Calculated properties

The (001) facet of Pd-Ni-Sn compound PdNi2Sn4 (C2/m) (d_slab = 10.1 Å) was studied in r²SCAN, where its work function equals 4.36 eV.

The (10-10) facet of niobium vanadium carbide Nb4V2C3 (P31m) (d_slab = 18.2 Å) was studied in HISS, where its work function equals 3.27 eV.

Within rVV10, an ultrathin sheet of platinum(IV) selenide (PtSe2) (R-3m) (1 layer thick) is found to have a CBM depth below vacuum of 4.56 eV.

Neutral interstitial H (H_i) in cesium gallium bismuth hydride CsGaBiH (P3m1) (periodic cell with 36 atoms) was studied in HSE (remark: doubtful), where its net spin magnetization integrated over the cell equals 0.500 Bohr magnetons and its maximum local spin moment equals 0.098 Bohr magnetons.

Within r2SCAN+SOC, a neutral interstitial N atom (N_i) in lanthanum rhodium germanide La8RhGe5 (I-4) (periodic cell with 28 atoms) is found to have a N(E) within ~0.4 eV of EF of 0.414 states/eV per atom.

An ultrathin sheet of VPtSe3Te (Pm) (1 layer thick) was studied in HSE06+D3(BJ) (remark: doubtful: it includes the strain energy of another functional's geometry), where its formation energy equals -0.43 eV atom⁻¹.

Within GGA-PBEsol, the (100) facet of Si2CGe (C2) (d_slab = 12.0 Å) is found to have a CBM depth below vacuum of 4.79 eV.

the Zr-Zn compound Zr2Zn3 (Cmcm) was studied in MACE-MPA-0 (machine-learned potential), where its Voigt–Reuss–Hill shear modulus equals 48.51 GPa, its isotropic Young's modulus in the Voigt–Reuss–Hill (VRH) scheme equals 121.6 GPa, its Hill-averaged Poisson ratio equals 0.253, its longitudinal acoustic velocity (polycrystalline average) equals 4.573 km/s, its polycrystalline transverse sound velocity equals 2.629 km/s and its θD from the mean sound velocity equals 332.2 K.